Simulation summary

Q: What does RPBE give for interstitial C at the asymmetric 53° (12 -10 -2 3)/(-4 -6 10 13) grain boundary in hcp Ru (site ranked 104 of 123 from the most stable by a learned potential, 0.77 solute atoms per nm²) (remark: not checked against measurements)?
A: The solute segregation energy with respect to the most stable solute site in bulk Ru (negative for attraction) is 0.22 eV.